First-principles data

Compound; System; Method; Remark; Result
gaseous CrO(OEt)2; name: diethoxooxochromium; ωB97M-V//ωB97X-D3(BJ); not checked against measurements; AIE 8.33 eV
gaseous SeCl(NMe2); name: chloro(dimethylamido)selenium; B2GP-PLYP-D3(BJ)//ωB97X-D3(BJ); "not checked against measurements; the ion is at best metastable"; AIE 8.12 eV
gaseous Ni(OH)(hfac); name: (hexafluoroacetylacetonato)(hydroxo)nickel; ωB97M-V//ωB97X-D3(BJ); "not checked against measurements; a ground state's spin is unsure; spin-contaminated"; AIE 9.72 eV
gaseous Zn(NMe2); name: (dimethylamido)zinc; CCSD(T)//ωB97X-D3(BJ); "not checked against measurements; the ion is at best metastable"; AIE 7.38 eV
gaseous Te(NHtBu); name: (tert-butylamido)tellurium; ωB97M-V//ωB97X-D3(BJ); "not checked against measurements; a ground state's spin is unsure; spin-contaminated"; AIE 7.52 eV
gaseous AsH2(NiPr2); name: (diisopropylamino)arsine; ωB97M-V//ωB97X-D3(BJ); "not checked against measurements; the ion is at best metastable"; "AIE 7.34 eV; adiabatic electron affinity -0.63 eV"
gaseous Hf(OMe)3(thf); name: trimethoxo(tetrahydrofuran)hafnium; ωB97M-V//ωB97X-D3(BJ); not checked against measurements; AIE 3.85 eV
gaseous NiPr2; name: diisopropylaminyl radical; PBE0-D3(BJ)//ωB97X-D3(BJ); not checked against measurements; adiabatic ionisation potential (AIP) for forming the rearranged cation 4.64 eV
gaseous CrCp(CO)(NO); name: carbonyl(cyclopentadienyl)(nitrosyl)chromium; r2SCAN-D4//ωB97X-D3(BJ); "not checked against measurements; a ground state's spin is unsure"; AIE 7.21 eV
gaseous TeMe(NEt2); name: (diethylamido)(methyl)tellurium; ωB97M-V//ωB97X-D3(BJ); "not checked against measurements; the ion is at best metastable"; AIE 7.00 eV
gaseous Hf(NMe2)2(O2CH); name: bis(dimethylamido)(formato)hafnium; ωB97M-V//ωB97X-D3(BJ); not checked against measurements; AIE 5.04 eV
gaseous SbCl2(OtBu); name: (tert-butoxo)dichloroantimony; B2GP-PLYP-D3(BJ)//ωB97X-D3(BJ); "not checked against measurements; the ion is at best metastable"; AIE 9.45 eV